{"formula": "SiGe (10-10)", "sg": "R-3m, #166", "case": "5.7 Å film, hydrogen-capped", "xc": "PBE", "electron affinity [eV]": 3.4}
{"formula": "Ti2Pd3 (001)", "sg": "Cmcm, #63", "case": "6.9 Å film", "xc": "rev-vdW-DF2", "work function [eV]": 4.3}
{"formula": "GeSi5N8", "sg": "Pm, #6", "case": "neutral Si vacancy (site 2 of 5), 28-atom cell", "xc": "HSE06", "remark": "doubtful", "net spin moment of the cell [μB]": 4}
{"formula": "titania", "sg": "P3121, #152", "case": "neutral Ti vacancy, 27-atom cell, O-rich", "xc": "r2SCAN+D3(BJ)-ATM", "remark": "doubtful: it includes the strain energy of another functional's geometry", "formation energy [eV]": 5.6}
{"formula": "Ca2SiCO6", "sg": "R32", "case": "Na substituting for Ca, 12.5% Na", "xc": "PBE+D3(BJ)", "theoretical widest gap near the Fermi level [eV]": 3.779, "theoretical gap between filled and empty levels [eV]": 0.000}
{"formula": "GaAlNP", "sg": "P3m1, #156", "case": "neutral N vacancy (next to 1 Al and 3 Ga), 36-atom cell, from the pure elements", "xc": "LDA", "remark": "doubtful: it includes the strain energy of another functional's geometry", "formation energy [eV]": 3.6}
{"formula": "Al2InGaTe3Se (010)", "sg": "Immm, #71", "case": "5.8 Å film", "xc": "r2SCAN", "surface energy [J/m²]": 0.2}
{"formula": "MgSn2O5 (001)", "sg": "Cmcm, #63", "case": "10.2 Å film", "xc": "PBEsol", "mean distance to the nearest neighbour [Å]": 1.985, "distance between the film's outermost nuclei [Å]": 8.522, "shortest distance between two atoms [Å]": 1.871}
{"formula": "Mg3Li2Au", "sg": "P-3m1, #164", "xc": "MACE-MPA-0 (machine-learned potential)", "volume [Å³ per atom]": 18}
{"formula": "CoMnP2", "case": "(010)-oriented film, about 10 Å thick (on the ordered crystal's own axes), with Sb for the outermost P", "xc": "PBEsol", "mean distance to the nearest neighbour [Å]": 2.291, "height between the outermost atoms [Å]": 10.85, "distance from a replaced site to the nearest atom of the rest of the film [Å]": 2.592}
{"formula": "hcp ruthenium metal (10-10)", "sg": "P63/mmc, #194", "case": "14.0 Å film", "xc": "PW91", "work function [eV]": 4.6, "measured": "work function 4.6 eV (single crystal, (10-10) face, recommended from several methods)"}
{"formula": "ZrTiO4", "sg": "I-4m2", "case": "neutral Ti-on-Zr antisite, under +1.6% of biaxial strain in the (001) plane, 30-atom cell, from the pure elements", "xc": "PBE", "remark": "doubtful", "formation energy [eV]": 1.2}
{"formula": "Cu3In2AlO6 (010)", "sg": "C2/m, #12", "case": "4.8 Å film", "xc": "PBE", "surface energy [J/m²]": 1.0}
{"formula": "In2GaAs2Sb", "sg": "P3m1, #156", "case": "Ga-site Hg, 1 in 4", "xc": "PW91", "remark": "doubtful: it includes the strain energy of another functional's geometry", "substitution energy [eV]": 0.8}
{"formula": "LiAgTa2Te6 (010)", "sg": "C2/m, #12", "case": "5.5 Å film", "xc": "PBEsol", "surface energy [J/m²]": 0.8}
{"formula": "Cd4Zn2SSe5", "sg": "P3m1, #156", "case": "Zn-site Mg (site 2 of 2), 1 in 6", "xc": "r2SCAN", "theoretical widest gap near the Fermi level [eV]": 1.237, "theoretical gap between filled and empty levels [eV]": 1.237}
{"formula": "hexagonal gallium(II) telluride", "case": "isolated sheet, 3 layers", "xc": "PBE+D3(BJ)", "mean distance to the nearest neighbour [Å]": 2.562, "height between the outermost atoms [Å]": 21.74, "mean spacing of the layers [Å]": 8.362}
{"formula": "NbWTe4", "sg": "P-6m2, #187", "xc": "PBE", "density of states within about 0.4 eV of the Fermi level [states/eV per atom]": 0.471}
{"formula": "KHS", "sg": "P21/m", "xc": "PBE+D3(BJ)", "remark": "doubtful: it includes the strain energy of another functional's geometry", "formation energy [eV per atom]": -0.9, "measured": "KHS (R-3m): formation enthalpy -63.2 kcal/mol (298 K)"}
{"formula": "FeCo4", "sg": "C2/m, #12", "xc": "PBEsol", "volume [Å³ per atom]": 11}
{"formula": "Ti2MoNiSi4", "sg": "Pm, #6", "xc": "PBE", "density of states within about 0.4 eV of the Fermi level [states/eV per atom]": 0.479}
{"formula": "CdSnSb2", "sg": "P3m1, #156", "xc": "PBEsol", "lattice constant a [Å]": 4.605, "lattice constant c [Å]": 7.494}
{"formula": "VPt3Se8", "sg": "P-3m1, #164", "case": "isolated sheet, 1 layer", "xc": "PET-OMat-S (machine-learned potential)", "remark": "doubtful: it includes the strain energy of another functional's geometry", "formation energy [eV per atom]": -0.4}
{"formula": "scheelite-type silver pertechnetate", "xc": "PBEsol", "remark": "doubtful: it includes the strain energy of another functional's geometry", "formation energy [eV per atom]": -1.1}
{"formula": "hafnium titanate (100)", "sg": "I-4m2, #119", "case": "7.8 Å film", "xc": "PBEsol+U", "electron affinity [eV]": 3.5}
{"formula": "W2HfMoS4Se4", "sg": "Pm", "xc": "optB86b-vdW", "remark": "doubtful", "density of states within about 0.4 eV of the Fermi level [states/eV per atom]": 0.320}
{"formula": "GaIn3N4", "sg": "P3m1, #156", "case": "N-site C (site 3 of 4), 6.25% C", "xc": "PBE", "theoretical gap between filled and empty levels [eV]": 0.000}
{"formula": "scheelite-type lead(II) molybdate (001)", "case": "9.0 Å film", "xc": "B3LYP", "theoretical smallest direct gap [eV]": 4.182}
{"formula": "TaGe2Sb (11-20)", "sg": "R3m, #160", "case": "5.5 Å film", "xc": "PBE", "density of states within about 0.2 eV of the Fermi level [states/eV per atom]": 0.588}
{"formula": "Ni3Cu3Sb2", "sg": "P-4m2", "xc": "PBEsol", "density of states within about 0.4 eV of the Fermi level [states/eV per atom]": 0.524}
{"formula": "Cd6SSe5", "sg": "R3, #146", "case": "Cd-site Sb (site 1 of 4), 1 in 12", "xc": "r2SCAN", "lattice constant a [Å]": 7.494, "lattice constant c [Å]": 21.17, "mean distance from the doped site to its 4 nearest neighbours [Å]": 2.862, "change in volume per atom [%]": 1.428}
{"formula": "CoNiSi4 (110)", "sg": "I41/amd, #141", "case": "3.8 Å film", "xc": "PBEsol", "surface energy [J/m²]": 1.7}